Calculated properties

IGZO (P2/m, monoclinic), complex of the Ga vacancy and Sn on the In site, Ga and Zn ordered in rows, charge -1, spin 1/2, on the In site with 6 O at a mean 2.19 Å, about C1 symmetry, nucleus: In with 6 O at 2.13 to 2.31 Å, 4.82 Å from the atom with the most spin | r²SCAN on HSE06 geometries (remark: the isotropic part lacks core polarization) | isotropic ¹¹⁵In hyperfine coupling a -7.00 MHz | axial ¹¹⁵In hyperfine coupling b (A∥ = a + 2b) 0.20 MHz
4H-silicon carbide, complex of P on the C site and N on the C site, 4H polytype, charge +1, spin 1/2, on the hexagonal site of C and the hexagonal site of C, about C1 symmetry, nucleus: C with 4 Si at 1.87 to 1.89 Å, 3.26 Å from the atom with the most spin | DFT-HSE06 (remark: sensitive to the k-mesh) | net spin on the atom (in its Voronoi cell) 0.029 electrons | net s spin on the atom (in its PAW sphere) 0.003 electrons | net p spin on the atom (in its PAW sphere) 0.006 electrons
amorphous In-Ga-Zn oxide (In:Ga:Zn = 2:1:1), In atom (bonded to 6 O; 3.98 Å from the defect) at interstitial H (charge +1; as a hydroxyl; nearest metals Zn at 2.3 Å, Ga at 2.4 Å, Zn at 2.9 Å, Zn at 3.0 Å and In at 3.0 Å) | HSE06 on r²SCAN geometries (remark: such values missed their lab check, which had only other elements; a learned potential made the glass; the structure isn't a minimum in HSE06) | quadrupole coupling C_Q of ¹¹⁵In -192 MHz
O₂Si≡Si• centre near the SiO$_2$/Si(110) interface, 1.4 Å into the amorphous SiO2 from interface 1, total charge +1, reaction: Si-H + H in a bond of the channel → bare Si + H2 | r²SCAN + transition-state theory with a kT/h prefactor (remark: one path at one site in one model; the same calculation in HSE06 missed its lab check) | log10 of the zero-point-corrected forward rate per second (at 125 °C) -3.2 | log10 of the zero-point-corrected forward rate per second (at 400 °C) 3.6 | log10 of the zero-point-corrected reverse rate per second (at 125 °C) -0.7 | log10 of the zero-point-corrected reverse rate per second (at 400 °C) 5.1